| Crystal | Space group | System | Functional | Remark | Result |
|---|---|---|---|---|---|
| Na2 O2 Sr1(11-20) surface | P-3m1, #164 | 7.5 Å slab | r²SCAN+D3(BJ)-ATM | - | surface energy σ 1.1 J/m² |
| Ca1 N2 Si1 | Pna21, #33 | As_N defect (site 2 of 2), on 1 of 16 sublattice sites | HSE06 | doubtful: it includes the strain energy of another functional's geometry | substitutional energy 3.0 eV |
| Ba1 P2 Pt1 | P2/m, #10 | neutral Pt_P defect, 32-atom cell, μi = μi(pure element) | optPBE-vdW | doubtful: it includes the strain energy of another functional's geometry | defect formation enthalpy ΔHf 1.1 eV |
| Ge1 Mn1 Sc1 | P31m, #157 | neutral Sc_Mn defect, 27-atom supercell | HSE06 | - | D(E) averaged from about 0.4 eV below to about 0.4 eV above EF 0.347 states/eV per atom; spin polarization near EF -63.00 %; M_tot per cell 29.35 Bohr magnetons; largest atomic spin magnetic moment 4.097 Bohr magnetons |